BN (boron nitride) (space group F-43m), defect pair of a N vacancy and H in an interstitial position, charge state +1, approximately C_3v symmetry by RPBE at r2SCAN's lattice → length of the defect's H-B bond 1.226 Å
amorphous InGaO_x (In/Ga = 3/1), O atom (bonded to 4 In at 2.15 to 2.43 Å), quenched structure 5, no defects by HSE06 on r2SCAN geometries (remark: such values missed their lab check; a learned potential made the glass) → ¹⁷O NMR quadrupolar coupling parameter C_Q -3.23 MHz